First-principles data

At the r2SCAN+rVV10 level, Fr2LaInCl6 (#225) shows a highest NQR line (Cl) of 1.94 MHz.
At the r2SCAN+rVV10 level, SrCaNiZn (#160) shows a highest NQR line (Zn) of 5.69 MHz.
According to r²SCAN, CaY12Co6 (Im-3) has a highest NQR line (Co) of 7.46 MHz.
According to r²SCAN, TlRa2SbO6 (#225) has a highest NQR line (O) of 2.42 MHz.
According to r2SCAN+rVV10, Fr2KScCl6 (Fm-3m) has a highest NQR line (Cl) of 4.40 MHz.
At the r2SCAN+rVV10 level, MgScGaCl6 (#163) shows a highest NQR line (Cl) of 5.73 MHz.
According to r2SCAN+rVV10, cubic double perovskite Cs2AgInBr6 has a highest NQR line (Br) of 116 MHz.
At the r²SCAN level, Ca4MgB3N6 (#229) shows a highest NQR line (N) of 0.197 MHz.
According to r²SCAN, Sr2InVO6 (Fm-3m) has a highest NQR line (O) of 0.924 MHz.
At the r²SCAN level, double perovskite K2NaAlH6 shows a highest NQR line (H) of 0.034 MHz.
According to r2SCAN+rVV10, LiBaScBr6 (P-31c) has a highest NQR line (Br) of 45.0 MHz.
At the r2SCAN+rVV10 level, Cs2RbIrBr6 (#225) shows a highest NQR line (Br) of 144 MHz.
At the r2SCAN+rVV10 level, Fr2NaCmI6 (Fm-3m) shows a highest NQR line (I) of 58.5 MHz.
According to r2SCAN+rVV10, Ba2YTaS6 (#225) has a highest NQR line (S) of 0.685 MHz.
According to r²SCAN, Ra2CaSeO6 (Fm-3m) has a highest NQR line (O) of 2.81 MHz.
At the r²SCAN level, Ba2AgIrO6 (Fm-3m) shows a highest NQR line (O) of 2.02 MHz.